First-principles data

Al3NiPt (P3m1, No. 156) by AM05 -> D(E) averaged from about 0.2 eV below to about 0.2 eV above E_F 0.209 states/eV per atom
ZnPtTaSc (P4mm, No. 99) by PBEsol -> D(E) averaged from about 0.2 eV below to about 0.2 eV above E_F 0.682 states/eV per atom, average electron speed at the Fermi level 3.781 10⁵ m/s
Nb2Ti3N5 (R-3m, No. 166) by LDA -> D(E) averaged from about 0.2 eV below to about 0.2 eV above E_F 0.411 states/eV per atom
Bi (P63/mmc) by rSCAN -> D(E) averaged from about 0.2 eV below to about 0.2 eV above E_F 0.595 states/eV per atom, average electron speed at the Fermi level 11.88 10⁵ m/s, total energy with respect to the R-3m structure 237.8 meV per atom
Pd2SrAsSb (I4mm, No. 107) by LDA -> D(E) averaged from about 0.2 eV below to about 0.2 eV above E_F 0.398 states/eV per atom
In3CuNi (P3m1, No. 156), uniaxially strained by -0.5% along [1-100] by LDA -> D(E) averaged from about 0.2 eV below to about 0.2 eV above E_F 0.234 states/eV per atom
CuAl7 (C2/m), at 1.5 GPa by PBEsol -> D(E) averaged from about 0.2 eV below to about 0.2 eV above E_F 0.371 states/eV per atom
Cu2AgSb2 (P-3m1, No. 164), 2 GPa by PBE -> D(E) averaged from about 0.2 eV below to about 0.2 eV above E_F 0.360 states/eV per atom
Na2PF (P-6m2), at 5 GPa by PBEsol -> D(E) averaged from about 0.2 eV below to about 0.2 eV above E_F 0.136 states/eV per atom
PbZnTe2 (R-3m) by r2SCAN -> D(E) averaged from about 0.2 eV below to about 0.2 eV above E_F 0.112 states/eV per atom
RuZrPbSrO6 (Pmmm, No. 47) by PBEsol -> D(E) averaged from about 0.2 eV below to about 0.2 eV above E_F 0.452 states/eV per atom
AlCu2Sb (Pmn21, No. 31), constrained to the Ni2AlSb lattice by LDA -> D(E) averaged from about 0.2 eV below to about 0.2 eV above E_F 0.358 states/eV per atom
MoTiS4 (P-6m2, No. 187), +3% isotropic strain within the (0001) plane by PBE+D3(BJ) (remark: doubtful) -> D(E) averaged from about 0.2 eV below to about 0.2 eV above E_F 0.267 states/eV per atom
Ir3LaSi2 (P6/mmm, No. 191) by r2SCAN -> D(E) averaged from about 0.2 eV below to about 0.2 eV above E_F 0.299 states/eV per atom
Pd4GeSi (C2/m) by PBEsol -> D(E) averaged from about 0.2 eV below to about 0.2 eV above E_F 0.479 states/eV per atom
NiO2 (Cmcm), on the lattice of CuO2 by optB86b-vdW -> D(E) averaged from about 0.2 eV below to about 0.2 eV above E_F 0.628 states/eV per atom